Within r2SCAN, tetragonal calcium platinum aluminum germanide (Ca2Pt4AlGe3) (space group P-4m2, no. 115) (remark: elastically unstable) is found to have a crystallographic density D_x of 9.90 g/cm³.
Within r2SCAN, Ba2Ag6As5 (space group I4/mmm) is found to have a crystallographic density D_x of 7.28 g/cm³.
Within r2SCAN, hexagonal Zr-Mn-Sn compound ZrMnSn (space group P63/mmc, no. 194) is found to have a crystallographic density D_x of 7.49 g/cm³.
Within r2SCAN, Ti2Co21B6 (space group Fm-3m) is found to have a crystallographic density D_x of 8.22 g/cm³.
Within r2SCAN, BaIrV2O8 (space group P-3) is found to have a crystallographic density D_x of 5.26 g/cm³.
triclinic Ca[B(OH)4]2 (calcium metaborate tetrahydrate) (space group P-1, no. 2) was studied in r²SCAN+rVV10, where its crystallographic density D_x equals 2.33 g/cm³. In the lab, it shows a density of 2.14 g/cm³ (frolovite, measured specific gravity).
Within r2SCAN, tetragonal lanthanum iridium silver antimonide (La2Ir3AgSb4) (space group P-4m2, no. 115) is found to have a crystallographic density D_x of 10.7 g/cm³.
tetragonal silver titanium sulfide (Ag4TiS4) (space group I-42m, no. 121) was studied in r2SCAN, where its crystallographic density D_x equals 5.15 g/cm³.
Within r2SCAN, cubic barium europium niobium oxide (Ba2EuNbO6) (space group Fm-3m, no. 225) is found to have a crystallographic density D_x of 6.57 g/cm³. As measured, it has a density of 6.75 g/cm³.
monoclinic Ga3BN4 (space group Cm, no. 8) was studied in r2SCAN, where its crystallographic density D_x equals 5.77 g/cm³.
Within r²SCAN+rVV10, tetragonal La-Ni-Bi compound LaNiBi2 (space group P4/nmm, no. 129) is found to have a crystallographic density D_x of 9.88 g/cm³.
tetragonal calcium gallium germanide (Ca5Ga2Ge) (space group I4/mcm, no. 140) was studied in r2SCAN, where its crystallographic density D_x equals 3.03 g/cm³.